* BaCaS$_{4}$Sr$_{2}$ [Cmmm]: r2SCAN+D3(BJ)+SOC formation energy -2.53 eV/atom